First-principles data

Rb3Ac2ScTe6 (C2/m); r2SCAN+rVV10; Sc–Te nearest-neighbor distance: 3.02 Å; Ac–Te nearest-neighbor distance: 3.32 Å; Rb–Te nearest-neighbor distance: 3.58 Å
triclinic ZnCm₂Po₂O₆(SO₄)₂ (P1̄, no. 2); DFT (r2SCAN); S–O nearest-neighbor distance: 1.48 Å; Po–O nearest-neighbor distance: 2.00 Å; Zn–O nearest-neighbor distance: 2.01 Å; dNN(Cm–O): 2.29 Å